DFT results

HSE06 + SOC predicts that valence-band holes in K3SbSe4 (R3c) has a Seebeck coefficient at 300 K (doping 1e+18 per cm³) of 564 μV/K, a Seebeck coefficient at 300 K (doping 1e+19 per cm³) of 368 μV/K, a Seebeck coefficient at 300 K (doping 1e+20 per cm³) of 192 μV/K and a Seebeck coefficient at 300 K (doping 1e+21 per cm³) of 72 μV/K.
r²SCAN + SOC gives mobile electrons in CdO (Fm-3m) (remark: The undoped crystal's own electrons and holes change the coefficient by 10 μV/K or more up to 10¹⁸ per cm³ at 300 K, up to 10¹⁹ at 600 K and up to 10¹⁹ at 900 K, and the second set's often at heavier doping and lower temperature too. Those values hang on the gap, and on giving electrons and holes the same relaxation time. r2SCAN usually makes a gap too narrow. HSE06 gives these bands a gap of 0.88 eV) a Seebeck coefficient at 300 K (doping 1e+18 per cm³) of -66 μV/K, a Seebeck coefficient at 300 K (doping 1e+19 per cm³) of -85 μV/K and a Seebeck coefficient at 300 K (doping 1e+20 per cm³) of -24 μV/K.
HSE06 + SOC gives holes in Ba2SrSnS4 (Imma) a Seebeck coefficient at 300 K (doping 1e+18 per cm³) of 619 μV/K, a Seebeck coefficient at 300 K (doping 1e+19 per cm³) of 421 μV/K, a Seebeck coefficient at 300 K (doping 1e+20 per cm³) of 234 μV/K and a Seebeck coefficient at 300 K (doping 1e+21 per cm³) of 92 μV/K.
HSE06 + SOC predicts that valence-band holes in Rb3VO(CO3)(O2)2 (Cm) (remark: The holes are so heavy that they may hop rather than move in bands, which the calculation assumes) has a Seebeck coefficient at 300 K (doping 1e+18 per cm³) of 781 μV/K, a Seebeck coefficient at 300 K (doping 1e+19 per cm³) of 583 μV/K, a Seebeck coefficient at 300 K (doping 1e+20 per cm³) of 384 μV/K and a Seebeck coefficient at 300 K (doping 1e+21 per cm³) of 179 μV/K.